Computed values

Within LDA, V2Hf2S7Se [#156] is found to have a magnetization M of 0.16 μ_B/atom.
PtLiSb3 [#107] (on the lattice of PtZnSb3) was studied in r2SCAN+SOC, where its N(E) within ~0.2 eV of EF equals 0.497 states/eV per atom.
Within PET-OMat-S (machine-learned potential), TaNbN2 [#44] (Imm2 order with 58% unlike pairs) is found to have a formation energy from the elements of -1.17 eV/atom.
Al6S7 [P21/m] was studied in GGA-PBEsol, where its crystal density equals 2.775 g/cm^3, its mean nearest-neighbour distance equals 2.389 Å, its lattice parameter a equals 8.322 Å, its lattice parameter b equals 3.556 Å, its lattice parameter c equals 15.90 Å and its ∠(a, c) of the conventional cell equals 100.6 degrees.
ScInGaN3 [#8] was studied in GGA-PBE, where its calculated minimum direct energy gap equals 1.467 eV.
Within MACE-MPA-0 (machine-learned potential), TaGeC2 [P3m1] (P3m1 order with 12% unlike pairs) is found to have a volume of 13.1 Å³/atom.
alpha-lithium metaaluminate [#166] (-1.2% biaxial strain in the (0001) plane) was studied in rSCAN, where its energy relative to the unstrained structure equals 4.276 meV per atom and its average in-plane stress (σxx + σyy)/2 (tensile > 0) equals -6.790 GPa.
Pb4SnSe5 [I4/mmm] was studied in GGA-PBE, where its Hill shear modulus equals 28.64 GPa, its polycrystalline Young's modulus (Hill) equals 71.46 GPa, its c11 equals 83.93 GPa, its c12 equals 46.77 GPa, its c13 equals 11.69 GPa and its c33 equals 116.3 GPa.
In8TeSSe6 [#160] was studied in PBE+D3(BJ), where its reciprocal of the direction-averaged inverse hole effective mass equals 0.127 mₑ, its Hill shear modulus equals 14.62 GPa, its polycrystalline Young's modulus (Hill) equals 36.85 GPa, its c11 equals 62.75 GPa and its c12 equals 19.84 GPa.
Within PBE+D3(BJ), W2S3Se [#6] is found to have a volume of 18.1 Å³/atom.
Sb2SSeI2 [P21/m] (-1.6% uniaxial strain along [001]) was studied in PBE+D3(BJ), where its energy relative to the unstrained structure equals 0.634 meV per atom and its uniaxial stress (+ tensile, − compressive) equals -0.417 GPa.
Within r²SCAN, CuAu-I ordered GaInAs2 [#115] is found to have a volume of 25.5 Å³/atom.
Within GGA-PBEsol, ruthenium monosilicide (RuSi) [#216] (remark: doubtful: it includes the strain energy of another functional's geometry) is found to have a formation energy from the elements of 0.43 eV/atom. In experiments on RuSi (phase not stated), the formation enthalpy is -67 kJ/mol, or -0.347 eV/atom (298 K).
CoPtGeSi [Pm] was studied in GGA-PBE, where its volume equals 14.4 Å³/atom.
Within PBE+SOC, GeSi5 [#44] (at 8 GPa) is found to have a calculated Eg of 0.38 eV.
Pb2ZrHfO6 [P4/mmm] (on the lattice of Pb2ZrTiO6) was studied in GGA-PBEsol, where its reciprocal of the direction-averaged inverse hole effective mass equals 0.428 mₑ.